Computed values

PBE run on hafnium titanium zirconium oxide (HfTi₂ZrO₈) (P422) (remark: doubtful: it includes the strain energy of another functional's geometry) finished: energy of mixing from Hf3ZrO8 and Ti3ZrO8 in the P-42m structure = -44.08 meV/atom
HSE06 run on Hf2TiZrO8 (P-42m) (remark: doubtful: it includes the strain energy of another functional's geometry) finished: energy of mixing from Hf3ZrO8 and Ti3ZrO8 in the P-42m structure = -34.63 meV/atom